Calculations on LaCu₂/ZnTe(001) with r2SCAN with HSE06 band edges (remark: this method failed its lab check) yield a Schottky barrier to the conduction band of 0.61 eV and a Schottky barrier to the valence band of 1.34 eV. Calculations on Cu(001) on In₂O₃(11−20) (corundum structure) with r2SCAN+rVV10 with HSE06 band edges yield a Schottky barrier to the conduction band of -0.47 eV. Calculations on PtSe₂ monolayer supported on Co(0001) with r2SCAN+rVV10 with HSE06 band edges (remark: this method failed a lab check: a barrier's change between two contacts, against spectra) yield a Schottky barrier to the conduction band of 1.057 eV and a Schottky barrier to the valence band of 0.684 eV. With r²SCAN, we obtain for N_Si at the PtSi(110)/Si(111) interface (1.3×10¹⁴/cm²) (remark: another sort of site lies lower; an idealized interface; this method failed its lab check) an n-type SBH of 0.59 eV and a ΦBp of 0.18 eV. With r2SCAN with HSE06 band edges, we obtain for Pt on GaP(001) (remark: this method failed a lab check: a barrier's change between two contacts on one III–V crystal; this method failed a lab check: a barrier's change between two nitrides or other such compounds on Si or Ge) a Schottky barrier to the conduction band of 1.29 eV and a Schottky barrier to the valence band of 0.94 eV. In experiments on Pt on GaP, the Schottky barrier for electrons is 1.45 eV (300 K, n-type) and the Schottky barrier for holes is 0.84 eV ((110) face, laterally homogeneous, image-force corrected, I/V). Calculations on P63/mmc Ti2AlN(0001) on R-3 ZnGeO3(0001) with r2SCAN+rVV10 with HSE06 band edges (remark: this method failed a lab check: a barrier's change between two metals on one substrate) yield a Schottky barrier to the conduction band of -0.33 eV and a Schottky barrier to the valence band of 4.79 eV. With r2SCAN with HSE06 band edges, we obtain for Ni₂Ga₃/diamond(100) (remark: this method failed its lab check) a Schottky barrier to the conduction band of 4.73 eV and a Schottky barrier to the valence band of 0.57 eV. With r2SCAN with HSE06 band edges, we obtain for Zr₂Ni/AlN(0001) (remark: this method failed its lab check) a Schottky barrier to the conduction band of 2.67 eV and a Schottky barrier to the valence band of 2.94 eV. Calculations on Co(0001) on Sr-terminated SrHfO₃(010) (orthorhombic perovskite structure) with r2SCAN+rVV10 with HSE06 band edges yield a Schottky barrier to the conduction band of 2.18 eV. Calculations on WIr₃/BAs(001) with r2SCAN with HSE06 band edges (remark: this method failed its lab check) yield a Schottky barrier to the conduction band of 1.29 eV and a Schottky barrier to the valence band of 0.47 eV. With r2SCAN with HSE06 band edges, we obtain for CoAl/β-Ga₂O₃(100) (remark: this method failed its lab check) a Schottky barrier to the conduction band of -0.04 eV and a Schottky barrier to the valence band of 4.22 eV. Calculations on YRh/GaAs(100) with r2SCAN with HSE06 band edges (remark: this method failed its lab check) yield a Schottky barrier to the conduction band of 0.20 eV and a Schottky barrier to the valence band of 1.03 eV. With r2SCAN with hybrid band edges, we obtain for the amorphous Y₀.₈Al₀.₂O₁.₅–4H-SiC interface (remark: a learned potential made the glass; this method failed a lab check: barrier for electrons) a conduction-band offset ΔEc (Y₀.₈Al₀.₂O₁.₅ relative to 4H-SiC) of 0.211 eV. Calculations on Ti2N on InGaP2(001) with r2SCAN with HSE06 band edges (remark: this method failed its lab check) yield a Schottky barrier to the conduction band of 0.74 eV and a Schottky barrier to the valence band of 0.99 eV. Calculations on Co(0001) on Si₂N₂O(010) (sinoite structure) with r2SCAN+rVV10 with HSE06 band edges yield a Schottky barrier to the conduction band of 3.89 eV. Calculations on Y₃Si₅/CdTe(110) with r2SCAN with HSE06 band edges (remark: this method failed a lab check: a barrier's change between two contacts on one III–V crystal; this method failed a lab check: a barrier's change between two nitrides or other such compounds on Si or Ge) yield a Schottky barrier to the conduction band of 0.14 eV and a Schottky barrier to the valence band of 1.10 eV.